DFT results

formula & symmetry & case & functional & remark & surface energy γ [J m⁻²] \\
\hline
V$_2$GaC MAX phase & - & (11$\bar{2}$0) slab, 4.4 Å thick layer & LDA & doubtful: it includes the strain energy of another functional's geometry & 2.9 \\
Pt$_2$GeSi$_2$ & P2$_1$/m, #11 & (0 1 0) slab, 7.2 Å thick layer & HSEsol+SOC & doubtful: it includes the strain energy of another functional's geometry & 1.6 \\
NbMnIrAl & F$\bar{4}$3m, #216 & (1 1 0) slab, 6.4 Å thick layer & HISS & doubtful: it includes the strain energy of another functional's geometry & 1.7 \\
AgCu$_8$ & R$\bar{3}$, #148 & (10$\bar{1}$1) slab, 11.3 Å thick layer & HSE06 & doubtful: it includes the strain energy of another functional's geometry & 1.5 \\
CoAl3 & P42/mnm & (100) surface, 12.4 Å film & PBEsol & - & 2.1 \\
CaMg$_2$S$_3$ & P$\bar{3}$m1, #164 & (10$\bar{1}$0) slab, 9.8 Å thick layer & PBEsol & - & 1.4 \\
Ti6CuTe2 & P-62m & (10-10) surface, 12.2 Å film & HSE06 & doubtful: it includes the strain energy of another functional's geometry & 1.5 \\
ordered MgSe$_{0.5}$Te$_{0.5}$ & R$\bar{3}$m, #166 & (11$\bar{2}$0) slab, 12.1 Å thick layer & SCAN & doubtful: it includes the strain energy of another functional's geometry & 0.6 \\